Computed values

Ca$_2$PdInO$_6$ in P2$_1$/c by r²SCAN -> d ln μ/d ln V of the magnetic moment μ 0.46, bulk modulus of elasticity 154 GPa